First-principles data

| crystal | symmetry | case | theory | remark | result | measured |
|---|---|---|---|---|---|---|
| Rb2FBr | P4/mbm | +1% uniaxial strain along [100] | HSE06@PBE | - | theoretical lowest direct bandgap 4.637 eV | - |
| TiFeRbO4 | Imm2 | - | PBE+U | - | unit cell dimension a 5.919 Å; lattice parameter b 9.021 Å; lattice parameter c 10.39 Å | - |
| S | P3221 | - | revPBE+D3(BJ) | doubtful: it relaxed to a cell whose proportions differ from the given one's by over 8% | GH 13.92 GPa; Hill-averaged Young's modulus 34.70 GPa; elastic stiffness coefficient c11 23.92 GPa; elastic stiffness coefficient c12 6.73 GPa; elastic stiffness coefficient c13 19.83 GPa | S (Fddd): Young's modulus = 19.4 GPa; S (amorphous, glassy): shear modulus = 2.1 GPa (273 K) |
| MnTiCaSrO6 | Pmmm | (001) biaxial strain, ε = +0.75% | PBEsol | - | unit cell dimension a 3.854 Å; lattice parameter b 5.401 Å; lattice parameter c 5.347 Å; density 4.872 g/cm3; average nearest-neighbour interatomic distance 2.046 Å; smallest first-neighbour distance of titanium 1.927 Å | - |